PET-MAD-S 1.6+D3(BJ) (machine-learned potential) predicts that LiCdI3 (#12) has a volume of 36 Å³ per atom.

PET-MAD-S 1.6 (machine-learned potential) predicts that RbAgC2N2 (#166) has a volume of 27 Å³ per atom.

r²SCAN gives ZrAgZn (#189) a volume of 18 Å³ per atom.

PET-OMat-S (machine-learned potential) gives Fe2Co2Ga (#166) a volume of 12 Å³ per atom.